Simulation summary

BaCa5Te6 [C2/m, no. 12], La(Ca) defect, site 4g at 0 0.33 0, in the growth that favours it most
functional: r2SCAN+rVV10 with HSE06 band edges
remark: further charges may be stable
formation energy with Fermi level in mid gap: -0.54 eV

Zn4V2O9 [P21, no. 4], Li(Zn) defect, site 2a at 0.26 0.38 0.74, in the growth that favours it most
functional: r2SCAN with HSE06 band edges
formation energy with Fermi level in mid gap: 0.78 eV